Crystal  Symmetry  Theory  Surface formation energy [J/m²]
(100) BaAuSi surface  P2₁3  r2SCAN meta-GGA  0.78
(20-21) NdMgGa surface  P-62m  r2SCAN meta-GGA  1.16